DFT results

RPBE//r2SCAN+rVV10 run on 6-fold site of α-AlF3(01-12), ligand transfer F* + Zn(CH3)2 → CH3* + ZnF(CH3), which hands CH3 to a top Al atom (originally bonded to 6 F), 1.92 nm² cell (remark: not checked against measurements) finished: energy of the most strongly bound state found (relative to the separated reactants) = -0.37 eV, reaction energy (from the most strongly bound state found to the separated products) = 1.30 eV